First-principles data

LaTiSbO6 (P312) by r²SCAN with the gap of HSE06, with independent particles → largest principal refractive index in the long-wavelength limit 2.00, single-oscillator energy E_0 9.0 eV
YSb3Te6 (R3m) by r²SCAN+rVV10 with the gap of HSE06, with independent particles → largest principal refractive index in the long-wavelength limit 5.29, single-oscillator energy E_0 1.7 eV
pseudowollastonite-type strontium metasilicate by r²SCAN with the gap of HSE06, with independent particles → largest principal refractive index in the long-wavelength limit 1.62, single-oscillator energy E_0 13.1 eV
layered perovskite Ca3Ti2O7 by r²SCAN with the gap of HSE06, with independent particles → largest principal refractive index in the long-wavelength limit 2.12, single-oscillator energy E_0 7.9 eV
La2TiO5 (Pnma) by r²SCAN with the gap of HSE06, with independent particles → largest principal refractive index in the long-wavelength limit 1.99, single-oscillator energy E_0 9.4 eV
Ba3Y4O9 (R32), gap: G0W0 by r²SCAN with the gap of G₀W₀@r²SCAN, with independent particles → largest principal refractive index in the long-wavelength limit 1.91, single-oscillator energy E_0 9.9 eV
zinc-blende BeSe (F-43m) by r²SCAN with the gap of HSE06, with independent particles → largest principal refractive index in the long-wavelength limit 2.36, single-oscillator energy E_0 7.7 eV
Sr5Nb4O15 (P-3c1), gap: HSE06 by r²SCAN with the gap of HSE06, with independent particles → largest principal refractive index in the long-wavelength limit 2.12, single-oscillator energy E_0 8.4 eV
Ba4Ga2O7 (P21/c) by r²SCAN with the gap of HSE06, with independent particles → largest principal refractive index in the long-wavelength limit 1.88, single-oscillator energy E_0 9.8 eV
LaAuO3 (Pbcm) by r²SCAN with the gap of HSE06, with independent particles → largest principal refractive index in the long-wavelength limit 2.36, single-oscillator energy E_0 7.0 eV
Tl2BaSnTe4 (I-42m) by r²SCAN with the gap of HSE06, with independent particles → largest principal refractive index in the long-wavelength limit 3.21, single-oscillator energy E_0 3.3 eV
CaTiGeO5 (C2/c) by r²SCAN with the gap of HSE06, with independent particles → largest principal refractive index in the long-wavelength limit 2.08, single-oscillator energy E_0 7.5 eV